Li<sub>2</sub>ZrN<sub>2</sub> in P-3m1, gap: HSE06 by the Bethe-Salpeter equation (on r2SCAN's bands, from HSE06's gap) -> excitation energy of the lowest bright exciton (using the HSE06 band gap) 3.33 eV
Mg<sub>2</sub>PtO<sub>4</sub> in Cmmm, gap: HSE06 by the Bethe-Salpeter equation (on r2SCAN's bands, from HSE06's gap) -> excitation energy of the lowest bright exciton (using the HSE06 band gap) 3.62 eV
KSr<sub>2</sub>ScSe<sub>4</sub> in Cmmm, gap: HSE06 by the Bethe-Salpeter equation (on r2SCAN's bands, from HSE06's gap) -> excitation energy of the lowest bright exciton (using the HSE06 band gap) 2.33 eV
LiPO<sub>3</sub> in I-42d, gap: HSE06 by the Bethe-Salpeter equation (on r2SCAN's bands, from HSE06's gap) -> excitation energy of the lowest bright exciton (using the HSE06 band gap) 6.58 eV
YOBr in P4/nmm, gap: HSE06 by the Bethe-Salpeter equation (on r2SCAN's bands, from HSE06's gap) -> excitation energy of the lowest bright exciton (using the HSE06 band gap) 5.42 eV
Pt<sub>2</sub>SeBr<sub>2</sub> in I-4m2, gap: HSE06 by the Bethe-Salpeter equation (on r2SCAN's bands, from HSE06's gap) -> excitation energy of the lowest bright exciton (using the HSE06 band gap) 1.94 eV
hexagonal La<sub>2</sub>O<sub>3</sub>, gap: HSE06 by the Bethe-Salpeter equation (on r2SCAN's bands, from HSE06's gap) -> excitation energy of the lowest bright exciton (using the HSE06 band gap) 4.89 eV
MgAl2H8 in C2/m, gap: HSE06 by the Bethe-Salpeter equation (on r2SCAN's bands, from HSE06's gap) -> excitation energy of the lowest bright exciton (using the HSE06 band gap) 4.39 eV
layered perovskite K<sub>2</sub>MgF<sub>4</sub>, gap: HSE06 by the Bethe-Salpeter equation (on r2SCAN's bands, from HSE06's gap) -> excitation energy of the lowest bright exciton (using the HSE06 band gap) 7.18 eV
NbSiS<sub>2</sub>Br<sub>6</sub> in P-1, gap: HSE06 by the Bethe-Salpeter equation (on r2SCAN's bands, from HSE06's gap) -> excitation energy of the lowest bright exciton (using the HSE06 band gap) 2.62 eV
RbBeSbF<sub>6</sub> in P2<sub>1</sub>, gap: HSE06 by the Bethe-Salpeter equation (on r2SCAN's bands, from HSE06's gap) -> excitation energy of the lowest bright exciton (using the HSE06 band gap) 4.77 eV
Hg<sub>3</sub>S<sub>2</sub>F<sub>2</sub> in I2<sub>1</sub>3, gap: HSE06 by the Bethe-Salpeter equation (on r2SCAN's bands, from HSE06's gap) -> excitation energy of the lowest bright exciton (using the HSE06 band gap) 3.20 eV
Ag<sub>2</sub>TiBr<sub>6</sub> in R-3, gap: HSE06 by the Bethe-Salpeter equation (on r2SCAN's bands, from HSE06's gap) -> excitation energy of the lowest bright exciton (using the HSE06 band gap) 1.66 eV
cubic cesium titanium iodide, gap: HSE06 by the Bethe-Salpeter equation (on r2SCAN's bands, from HSE06's gap) -> excitation energy of the lowest bright exciton (using the HSE06 band gap) 1.43 eV
KH<sub>4</sub>Cl<sub>5</sub> in I4<sub>1</sub>md, gap: HSE06 by the Bethe-Salpeter equation (on r2SCAN's bands, from HSE06's gap) -> excitation energy of the lowest bright exciton (using the HSE06 band gap) 5.14 eV
YAlO<sub>3</sub> in Pnma, gap: HSE06 by the Bethe-Salpeter equation (on r2SCAN's bands, from HSE06's gap) -> excitation energy of the lowest bright exciton (using the HSE06 band gap) 6.76 eV